Computed values

Formula & System & Method & Remark & Result \\
\hline
the reaction Ru(CH3)Cp(CO)2(g) → Ru(s) + 5 C(s) + CO2(g) + 2 CH4(g) & - & optB88-vdW//rev-vdW-DF2 & this method missed its lab check, putting depositions too far uphill & reaction energy without zero-point or thermal corrections -3.62 eV; reaction free energy at 200 °C with each gas at 1 bar -4.58 eV; reaction free energy at 300 °C with each gas at 1 bar -4.77 eV; reaction free energy at 400 °C with each gas at 1 bar -4.94 eV \\
gas-phase reaction Al(CH3CH(CH2)CH3)2F → AlH(CH3CH(CH2)CH3)F + CH3C(CH2)CH3 & - & r²SCAN-D4//PBE0-D3(BJ) & the same calculation in ωB97M-V missed its lab check & ΔrH(298 K) 108.5 kJ mol⁻¹ \\
amorphous In-Ga-Zn oxide (In:Ga:Zn = 1:3:6) & O atom (bonded to 2 Ga and 2 Zn at 1.85 to 2.28 Å), defect-free, quenched sample 1 & LAK on r²SCAN geometries & such values missed their lab check; a learned potential made the glass & C_Q(¹⁷O) 3.85 MHz \\
near-interfacial V_O in an amorphous Al2O3/InGa3Zn2O8 bilayer, both layers amorphous & 5.0 Å into the amorphous InGa3Zn2O8 from interface 1, at a site bonded to 2 Ga + 2 Zn & DFT-HSE06 & one site in one model; shallow levels aren't counted; includes a wider rearrangement of the stack; a lower structure may be missing & stable charge state at the VBM of amorphous InGa3Zn2O8 2 e; most stable charge state when EF lies at the CBM of a-InGa3Zn2O8 0.00 e \\
EI fragmentation SiF3(OH) + e⁻ → [OH]⁺ + SiF3 + 2e⁻ (gas phase) & - & PBE0-D3(BJ)//ωB97X-D3(BJ) & not checked against measurements & 0 K thermochemical threshold energy 18.66 eV \\
gaseous SiHFCl & name: chlorofluorosilyl radical & PBE0-D3(BJ)//ωB97X-D3(BJ) & not checked against measurements & vertical ionization energy 9.33 eV; EA (vertical) 1.17 eV; vertical photodetachment energy of the anion 2.62 eV \\
gas-phase reaction MoO2(OEt)2 → MoO2(OEt) + OEt & - & a collision-limit estimate on ωB97M-V//PBE0-D3(BJ) & not checked against measurements & log10 of the upper limit to the high-pressure-limit rate constant (s⁻¹) at 200 °C -22.8; log10 of the upper limit to the high-pressure-limit rate constant (s⁻¹) at 300 °C -15.2; log10 of the upper limit to the high-pressure-limit rate constant (s⁻¹) at 400 °C -9.9 \\
the aqueous equilibrium [Cu(C2O4)(H2O)]⁻ + C2O4²⁻ ⇌ [Cu(C2O4)2]³⁻ + H2O & ligand, in any protonation state: oxalate & ωB97M-V/SMD//B3LYP-D4 with no outer waters & this method missed its lab check; the method's mean absolute error on like measurements is 8.1 log units & log10 K_assoc at T = 25 °C 2.5; standard molar Gibbs energy of reaction at 25 °C -14.1 kJ mol⁻¹ \\